Calculated properties

amorphous In-Zn-O with In:Zn = 1:3, O atom (bonded to 2 In and 2 Zn; 3.24 Å from the defect) at an O vacancy holding one H (charge +1; as H on metal; the missing O was bonded to 1 In and 3 Zn; nearest metals In at 1.9 Å, Zn at 2.0 Å, Zn at 2.0 Å, Zn at 2.3 Å and Zn at 3.4 Å) by r2SCAN (remark: such values missed their lab check; a learned potential made the glass; includes a lasting rearrangement of the glass) => C_Q(¹⁷O) 2.94 MHz, asymmetry parameter η of the electric field gradient tensor 0.75
amorphous phase of In-Ga-Zn-O with 2:1:1 cation stoichiometry, O atom (bonded to 2 In and 1 Ga; to 3 In and 1 Ga without the defect; 2.47 Å from the defect) at an O vacancy holding one H (charge +1; as H on metal; the missing O was bonded to 2 In and 1 Ga; nearest metals In at 2.1 Å, In at 2.4 Å, Zn at 2.6 Å, Ga at 2.7 Å and Zn at 3.1 Å) by HSE06 on r2SCAN geometries (remark: such values missed their lab check; a learned potential made the glass) => C_Q(¹⁷O) -4.49 MHz
InGaZnO4 (amorphous, quench rate = 3 K/ps), O atom (bonded to 2 In and 2 Zn; 2.83 Å from the defect) at an O vacancy holding two H (charge +2; as one H on metal and a hydroxyl; the missing O was bonded to 2 In and 1 Zn; nearest metals In at 2.1 Å, Zn at 2.1 Å, In at 2.2 Å, Ga at 2.9 Å and Zn at 3.4 Å) by LAK on r2SCAN geometries (remark: such values missed their lab check; a learned potential made the glass) => C_Q(¹⁷O) -2.27 MHz
am-In2O3, O atom (bonded to 4 In at 2.09 to 2.34 Å), defect-free quenched configuration #1 by r2SCAN with semicore states (remark: such values missed their lab check; a learned potential made the glass) => C_Q(¹⁷O) 1.64 MHz
amorphous phase of In-Ga-Zn-O with 1:1:2 cation stoichiometry, O atom (bonded to 1 In and 3 Zn; 3.90 Å from the defect) at an O vacancy holding two H (charge +2; as one H on metal and a hydroxyl; the missing O was bonded to 1 In, 1 Ga and 2 Zn; nearest metals In at 2.0 Å, Zn at 2.2 Å, Zn at 2.4 Å, Ga at 2.6 Å and Zn at 3.5 Å) by r2SCAN (remark: such values missed their lab check; a learned potential made the glass; includes a lasting rearrangement of the glass) => C_Q(¹⁷O) -0.88 MHz, asymmetry parameter η of the electric field gradient tensor 0.61
amorphous In-Ga-Zn oxide (In:Ga:Zn = 1:4:1), O atom (bonded to 2 Ga and 2 Zn; 3.86 Å from the defect) at interstitial H (charge -1; as H on metal; nearest metals In at 1.9 Å, In at 2.0 Å, Zn at 2.8 Å, In at 2.9 Å and Ga at 3.2 Å) by r2SCAN (remark: such values missed their lab check; a learned potential made the glass; usually not the lowest form at this charge) => C_Q(¹⁷O) 2.63 MHz, asymmetry parameter η of the electric field gradient tensor 0.46
amorphous phase of In-Ga-Zn-O with 2:1:3 cation stoichiometry, O atom (bonded to 2 In and 1 Ga at 1.88 to 2.13 Å), defect-free quenched configuration #2 by r2SCAN with semicore states (remark: such values missed their lab check; a learned potential made the glass) => C_Q(¹⁷O) 3.71 MHz
amorphous In-Ga-Zn oxide (In:Ga:Zn = 3:1:2), O atom (bonded to 4 In; 3.46 Å from the defect) at an O vacancy (charge +2; the missing O was bonded to 3 In; nearest metals In at 2.1 Å, In at 2.2 Å, In at 2.6 Å, In at 2.7 Å and Zn at 3.6 Å) by HSE06 on r2SCAN geometries (remark: such values missed their lab check; a learned potential made the glass) => C_Q(¹⁷O) 4.24 MHz
amorphous In-Ga oxide (In:Ga = 1:5), O atom (bonded to 3 Ga at 1.83 to 1.98 Å), defect-free, quenched sample 1 by HSE06 on r2SCAN geometries (remark: such values missed their lab check; a learned potential made the glass) => C_Q(¹⁷O) 6.64 MHz
amorphous phase of In-Ga-Zn-O with 4:1:1 cation stoichiometry, O atom (bonded to 4 In at 2.08 to 2.50 Å), defect-free quenched configuration #2 by HSE06 on r2SCAN geometries (remark: such values missed their lab check; a learned potential made the glass) => C_Q(¹⁷O) -2.63 MHz
amorphous Ga-Zn-O with Ga:Zn = 1:1, O atom (bonded to 3 Ga; 3.70 Å from the defect) at an O vacancy (charge +2; the missing O was bonded to 2 Ga and 1 Zn; nearest metals Ga at 1.9 Å, Ga at 2.0 Å, Zn at 2.2 Å, Zn at 3.1 Å and Ga at 3.2 Å) by r2SCAN (remark: such values missed their lab check; a learned potential made the glass) => C_Q(¹⁷O) 6.00 MHz, asymmetry parameter η of the electric field gradient tensor 0.20
amorphous phase of In-Ga-Zn-O with 1:3:2 cation stoichiometry, O atom (bonded to 2 Ga and 1 Zn; 3.12 Å from the defect) at an O vacancy (charge 0; the missing O was bonded to 1 In, 1 Ga and 1 Zn; nearest metals Zn at 1.5 Å, Ga at 1.6 Å, In at 2.5 Å, Ga at 3.1 Å and Ga at 3.1 Å) by HSE06 on r2SCAN geometries (remark: such values missed their lab check; a learned potential made the glass) => C_Q(¹⁷O) 4.91 MHz
am-Ga2O3, O atom (bonded to 2 Ga; 2.76 Å from the defect) at an O vacancy holding two H (charge 0; as two H on metals; the missing O was bonded to 4 Ga; nearest metals Ga at 1.8 Å, Ga at 2.1 Å, Ga at 2.2 Å, Ga at 2.3 Å and Ga at 3.2 Å) by LAK on r2SCAN geometries (remark: such values missed their lab check; a learned potential made the glass) => C_Q(¹⁷O) -5.52 MHz
amorphous In-Ga-Zn oxide (In:Ga:Zn = 2:1:2), O atom (bonded to 2 In and 2 Zn; 2.78 Å from the defect) at an O vacancy (charge 0; the missing O was bonded to 1 In and 3 Zn; nearest metals Zn at 1.5 Å, Zn at 1.6 Å, In at 2.0 Å, Zn at 3.1 Å and Ga at 3.6 Å) by LAK on r2SCAN geometries (remark: such values missed their lab check; a learned potential made the glass) => C_Q(¹⁷O) -2.79 MHz
amorphous phase of In-Ga-Zn-O with 1:2:1 cation stoichiometry, O atom (bonded to 1 In, 1 Ga and 1 Zn; 3.52 Å from the defect) at interstitial H (charge +1; as a hydroxyl; nearest metals In at 2.7 Å, Ga at 2.9 Å, In at 2.9 Å, Ga at 3.2 Å and Ga at 3.3 Å) by HSE06 on r2SCAN geometries (remark: such values missed their lab check; a learned potential made the glass; includes a lasting rearrangement of the glass) => C_Q(¹⁷O) 5.11 MHz
amorphous In-Ga-O with In:Ga = 3:1, O atom (bonded to 4 In at 2.12 to 2.44 Å), defect-free quenched configuration #4 by r2SCAN (remark: such values missed their lab check; a learned potential made the glass) => C_Q(¹⁷O) -2.01 MHz, asymmetry parameter η of the electric field gradient tensor 0.24
amorphous phase of In-Ga-Zn-O with 2:2:1 cation stoichiometry, O atom (bonded to 2 In and 1 Ga; 3.84 Å from the defect) at interstitial H (charge -1; as a hydroxyl; nearest metals Ga at 2.4 Å, Zn at 2.4 Å, Ga at 2.6 Å, In at 2.8 Å and Zn at 2.9 Å) by r2SCAN (remark: such values missed their lab check; a learned potential made the glass; it may ionize in a larger cell; metals trap two of the electrons, and in HSE06 such forms are almost never as stable as charge +1) => C_Q(¹⁷O) 5.37 MHz, asymmetry parameter η of the electric field gradient tensor 0.27
amorphous In-Zn-O with In:Zn = 1:1, O atom (bonded to 2 In and 1 Zn; 2.83 Å from the defect) at interstitial H (charge -1; as H on metal; nearest metals In at 2.0 Å, In at 2.0 Å, Zn at 2.8 Å, In at 2.9 Å and In at 3.8 Å) by HSE06 on r2SCAN geometries (remark: such values missed their lab check; a learned potential made the glass; usually not the lowest form at this charge) => C_Q(¹⁷O) 4.89 MHz
amorphous In-Ga oxide (In:Ga = 1:1), O atom (bonded to 2 In and 1 Ga; to 3 In and 1 Ga without the defect; 2.35 Å from the defect) at an O vacancy (charge +2; the missing O was bonded to 3 In and 1 Ga; nearest metals Ga at 2.0 Å, In at 2.3 Å, In at 2.5 Å, In at 2.7 Å and In at 3.3 Å) by LAK on r2SCAN geometries (remark: such values missed their lab check; a learned potential made the glass) => C_Q(¹⁷O) 4.94 MHz